Computed values

- Hf5S8 (R-3m, #166): r²SCAN % change in a per 1% change in cell volume 0.27, axial strain εc (%) at a volume strain of 1% 0.46